Simulation summary

DFT (r2SCAN) run on BeSe (beryllium selenide) in F-43m, No. 216, fully relaxed (111)[-1-12] shear deformation finished: distance between the Be-Se neighbours that the load stretches most (at 17.5% shear strain) = 2.287 Å, distance between the Be-Se neighbours that the load stretches most (at 21% shear strain) = 2.313 Å, distance between the Be-Se neighbours that the load stretches most (at 24.5% shear strain) = 2.353 Å, distance between the Be-Se neighbours that the load stretches most (at 28% shear strain) = 2.419 Å, distance between the Be-Se neighbours that the load stretches most (at 29.8% shear strain) = 2.477 Å, distance between the Be-Se neighbours that the load stretches most (at 30.6% shear strain) = 2.510 Å